DFT results

Task: estimate the PBE result for wurtzite GaP ((0001) plane strained biaxially by +2%).
Answer: strain normal to the (0001) plane -0.648 %

Q: What does PBEsol give for MgGaAlO4 (Imma) (-2.4% uniaxial strain along [100])?
A: The volume is 10 Å³/atom.

Q: What does PBEsol give for tetragonal Co3Cu3Cd2N2 (P-4m2) ((001) plane strained biaxially by +2.4%)?
A: The density of states within about 0.2 eV of the Fermi level is 0.412 states/eV per atom, the spin polarisation near the Fermi level is -11.20 %, the largest spin moment on one atom is 0.910 μB, the energy relative to the unstrained cell is 11.74 meV/atom and the mean in-plane stress, positive in tension is 6.701 GPa.

Task: estimate the WC result for trigonal GaAl3N4 (P3m1).
Answer: volume 11 Å³/atom